Simulation summary

## hexagonal Au1 C2 Hg1 Ta4 (P-6m2, hexagonal)
PET-OMAD-S (machine-learned potential) results
bulk modulus B0: 197 GPa

## triclinic C26H12Se8 (P-1, triclinic)
rVV10 results
bulk modulus B0: 15 GPa

## tetragonal Ag4 Au4 Pb1 (I4/mmm, tetragonal)
MACE-MPA-0 (machine-learned potential) results
bulk modulus B0: 80 GPa

## monoclinic Co3 Ge4 Ir1 (C2/m, monoclinic)
r²SCAN results
bulk modulus B0: 160 GPa